{"compound": "Hf2CN", "space_group": "I41/amd", "system": "phosphorus substitutional on nitrogen, 1 in 8", "method": "r2SCAN meta-GGA", "lattice constant a [Å]": 4.624, "lattice constant c [Å]": 9.309, "mean distance from the doped site to its 6 nearest neighbours [Å]": 2.436, "change in volume per atom [%]": 3.260}
{"compound": "CaAu6Zn6", "space_group": "P6/mmm", "system": "neutral zinc vacancy, 39-atom cell, from the pure elements", "method": "DFT (PBEsol)", "formation energy [eV]": 0.9}
{"compound": "AuSnSb2(110) slab", "space_group": "I-42d", "system": "4.5 Å film", "method": "PBEsol+D3(BJ)", "remark": "doubtful: it includes the strain energy of another functional's geometry", "surface energy [J/m²]": 0.7}
{"compound": "HfTi4C5", "space_group": "I4/m", "system": "Sc substituting for Ti, 1 in 12", "method": "DFT-LDA", "density of states within about 0.4 eV of the Fermi level [states/eV per atom]": 0.179}
{"compound": "WMoS3Se", "space_group": "Cm", "system": "sheet, 3 layers", "method": "rVV10", "theoretical smallest direct gap [eV]": 0.666}
{"compound": "BiSb7O14", "space_group": "P1", "method": "HSE06 hybrid DFT", "remark": "doubtful: it includes the strain energy of another functional's geometry", "energy of mixing from Bi4O7 and Sb4O7 in the P-1 structure [meV/atom]": -30.76}
{"compound": "MoSi7C8", "space_group": "I-4m2", "system": "bismuth substitutional on silicon (site 2 of 2), 1 in 14", "method": "DFT (PBEsol)", "remark": "doubtful", "substitution energy [eV]": 5.2}
{"compound": "SrCuTaS4", "space_group": "P21/m", "system": "(100) surface, 11.1 Å film", "method": "DFT (PBEsol)", "surface energy [J/m²]": 1.2}
{"compound": "Pt4Cu5", "space_group": "I4/mmm", "method": "MEAM (force field)", "shear modulus (Hill average) [GPa]": 50.26, "Young's modulus (Hill average) [GPa]": 137.9, "elastic constant C11 [GPa]": 265.9, "elastic constant C12 [GPa]": 109.4, "elastic constant C13 [GPa]": 157.7, "elastic constant C33 [GPa]": 237.0}
{"compound": "gallium diiodide(100) slab", "space_group": "C2", "system": "16.5 Å film", "method": "HSE12s", "remark": "doubtful: it includes the strain energy of another functional's geometry", "surface energy [J/m²]": 0.0}
{"compound": "SrNbIr2Al", "space_group": "I-4m2", "system": "neutral iridium self-interstitial, 25-atom cell, from the pure elements", "method": "PET-OMat-S (machine-learned potential)", "formation energy [eV]": 2.0}
{"compound": "Cr2MoAu12", "space_group": "I4/m", "method": "r2SCAN-L", "remark": "doubtful: it includes the strain energy of another functional's geometry", "energy of mixing from CrAu4 and MoAu4 in the I4/m structure [meV/atom]": -22.44}
{"compound": "Mg14SiSb", "space_group": "P-6m2", "system": "neutral oxygen at an interstitial site, 32-atom cell", "method": "vdW-DF-cx", "density of states within about 0.4 eV of the Fermi level [states/eV per atom]": 0.338}
{"compound": "Pb2Si4CGe5", "space_group": "R3", "method": "SG4", "remark": "doubtful: it includes the strain energy of another functional's geometry", "formation energy [eV per atom]": 0.3}
{"compound": "Al4PAsSb2", "space_group": "P3m1", "system": "(11-20) surface, 6.2 Å film", "method": "HISS", "electron affinity [eV]": 4.3}
{"compound": "Cd2P3I(010) slab", "space_group": "C2/c", "system": "13.9 Å film", "method": "DFT (PBEsol)", "electron affinity [eV]": 4.3}
{"compound": "Ag2InBS4(100) slab", "space_group": "I-4", "system": "8.3 Å film", "method": "HISS", "ionization energy [eV]": 6.2}
{"compound": "CaMnIn4Se8", "space_group": "R3m", "system": "gallium substitutional on indium (6-fold site), 1 in 8", "method": "DFT (PBEsol)", "remark": "doubtful", "density of states within about 0.4 eV of the Fermi level [states/eV per atom]": 0.183, "net spin moment of the cell [μB]": 9.464, "largest spin moment on one atom [μB]": 4.147}
{"compound": "Sr2TiPtO6", "space_group": "I4/m", "method": "r2SCAN meta-GGA", "lattice constant a [Å]": 5.528, "lattice constant c [Å]": 7.913}
{"compound": "MnNiCu2(100) slab", "space_group": "I4/mmm", "system": "3.5 Å film", "method": "DFT-LDA", "density of states within about 0.2 eV of the Fermi level [states/eV per atom]": 0.614, "spin polarisation near the Fermi level [%]": -44.66, "largest spin moment on one atom [μB]": 3.638}
{"compound": "ordered Cd0.5Hg0.5S(10-10) slab", "space_group": "R-3m", "system": "5.9 Å film", "method": "PBEsol+D3(BJ)", "theoretical band gap [eV]": 0.3}
{"compound": "ordered Mg0.5Zn0.5S0.75Te0.25", "space_group": "Cm", "system": "aluminum substitutional on magnesium (next to 2 S and 2 Te), 25% Al", "method": "HSE06 hybrid DFT", "theoretical widest gap near the Fermi level [eV]": 2.452, "theoretical gap between filled and empty levels [eV]": 0.000}
{"compound": "Mg2Au2Ag3", "space_group": "C2/m", "method": "r2SCAN meta-GGA", "shortest distance between two atoms [Å]": 2.791}
{"compound": "CaGe2As2", "space_group": "R-3m", "system": "2D slab, 2 layers", "method": "r2SCAN meta-GGA", "ionization energy [eV]": 4.0}